{"formula": "PbNb2O2F8", "sg": "P-1, No. 2", "xc": "rev-vdW-DF2", "E_form [eV/atom]": -3.0}
{"formula": "Sc2IrCrO8", "sg": "Cmmm", "xc": "MS-B86bl", "remark": "doubtful: it includes the strain energy of another functional's geometry", "E_form [eV/atom]": -2.0}
{"formula": "K2NaTiOF5", "sg": "I4mm, No. 107", "xc": "DFT-PBEsol", "E_form [eV/atom]": -3.1}
{"formula": "RaAs2O6", "sg": "P-31m, No. 162", "xc": "DFT (r2SCAN)", "E_form [eV/atom]": -1.9}
{"formula": "Cu2InBSe4", "sg": "Aem2, No. 39", "xc": "optPBE-vdW", "remark": "doubtful: it includes the strain energy of another functional's geometry", "E_form [eV/atom]": -0.2}
{"formula": "BaZnAsF", "sg": "P4/nmm, No. 129", "xc": "PBEsol+D3(BJ)", "remark": "doubtful: it includes the strain energy of another functional's geometry", "E_form [eV/atom]": -1.9}
{"formula": "CoTi2Se4", "sg": "C2/m, No. 12", "xc": "DFT (r2SCAN)", "remark": "doubtful", "E_form [eV/atom]": -1.1}
{"formula": "Al5SiS4", "sg": "I4/m", "xc": "DFT-PBEsol", "E_form [eV/atom]": -0.5}
{"formula": "CsAsH4", "sg": "C2, No. 5", "xc": "PET-OMat-S (machine-learned potential)", "remark": "doubtful: it relaxed to a cell whose proportions differ from the given one's by over 8%", "E_form [eV/atom]": 0.0}
{"formula": "Ba2Ag4Sn3Bi", "sg": "P-4m2, No. 115", "xc": "GAM", "E_form [eV/atom]": -0.2}
{"formula": "TiFeO3", "sg": "R-3c, No. 167", "xc": "AM05", "remark": "not the ground state; doubtful: it includes the strain energy of another functional's geometry", "E_form [eV/atom]": -2.0, "observed": "TiFeO3 (ilmenite, R-3): formation enthalpy = -1231.9 kJ/mol (298.15 K)"}
{"formula": "Co2B", "sg": "I4/mcm, No. 140", "xc": "RPA@PBEsol", "remark": "doubtful: it includes the strain energy of another functional's geometry", "E_form [eV/atom]": -0.2}
{"formula": "Pt3Se4Te2", "sg": "Cm, No. 8", "xc": "DFT (LDA)", "remark": "doubtful: it includes the strain energy of another functional's geometry", "E_form [eV/atom]": -0.3}
{"formula": "NbSBr2", "sg": "C2, No. 5", "xc": "r2SCAN+D3(BJ)", "E_form [eV/atom]": -1.2}
{"formula": "Hf3Co2Pt2Si5", "sg": "Pmm2, No. 25", "xc": "hybrid DFT (HSE06)", "remark": "doubtful: it includes the strain energy of another functional's geometry", "E_form [eV/atom]": -0.7}
{"formula": "CaPdAs", "sg": "P-6m2, No. 187", "xc": "DFT-PBEsol", "E_form [eV/atom]": -1.0}
{"formula": "Sn4Ge5Si5", "sg": "R3m, No. 160", "xc": "PET-OMat-S (machine-learned potential)", "E_form [eV/atom]": 0.1}
{"formula": "HfZr3P4", "sg": "P-3m1", "case": "P-3m1 order with 5% unlike pairs", "xc": "DFT-PBEsol", "E_form [eV/atom]": -1.5}
{"formula": "W9Nb2", "sg": "C2/m", "xc": "PET-OMAD-S (machine-learned potential)", "E_form [eV/atom]": 0.0}
{"formula": "P2TeO8", "sg": "C2/m", "xc": "rVV10", "remark": "doubtful: it relaxed to a cell whose proportions differ from the given one's by over 8%", "E_form [eV/atom]": -1.5}
{"formula": "IrRu4Ni3", "sg": "P2/m", "xc": "DFT (r2SCAN)", "E_form [eV/atom]": 0.1}
{"formula": "Sc6AsS4", "sg": "Cmcm", "xc": "SevenNet-l3i5 (machine-learned potential)", "E_form [eV/atom]": -1.6}
{"formula": "Ir5Pt", "sg": "P4/mmm", "xc": "MACE-MPA-0 (machine-learned potential)", "E_form [eV/atom]": 0.0}
{"formula": "Rh3MnAs4", "sg": "Pm", "xc": "hybrid DFT (HSE06)", "E_form [eV/atom]": -0.6}